Calculated properties

Formula; Symmetry; Case; Functional; Debye temperature from elastic constants [K]
Be2Cd3S5; Imm2; in the Cd3Be2Se5 lattice; DFT (PBEsol); 304.8